First-principles data

At the DFT (r2SCAN) level, CsLaMo2O8 (space group P-3m1) shows a density of 3.589 g/cc, an avg. NN distance rNN of 1.937 Å, a lattice parameter a of 6.150 Å, a c-axis length of 8.358 Å and a ⟨dNN⟩ (Mo site, 4-fold coordination) of 1.767 Å.
According to DFT (r2SCAN), ScRbO2 (space group R-3m) has a density of 4.061 g/cc, an avg. NN distance rNN of 2.253 Å, a lattice parameter a of 3.276 Å, a c-axis length of 21.43 Å and a ⟨dNN⟩ (Rb site, 2-fold coordination) of 2.521 Å. Experimentally, ScRbO2 (R-3m) has a = 3.25, c = 19.2 Å (α, α-NaFeO2 type, powder).
According to DFT (r2SCAN), Pd3Cu2AuIn6 (space group R-3) has a density of 9.135 g/cc, an avg. NN distance rNN of 2.665 Å, a lattice parameter a of 7.266 Å, a c-axis length of 15.89 Å, an average nearest-neighbor distance around Au (CN = 8) of 2.784 Å and an average nearest-neighbor distance around Cu (CN = 8) of 2.708 Å.
At the DFT (r2SCAN) level, CaO (space group P63/mmc) shows a density of 2.816 g/cc, an avg. NN distance rNN of 2.307 Å, a lattice parameter a of 3.996 Å, a c-axis length of 4.782 Å and a ⟨dNN⟩ (Ca site, 5-fold coordination) of 2.341 Å. As measured, CaO (lime, cubic, Fm-3m) has a density of 3.3 g/cm³.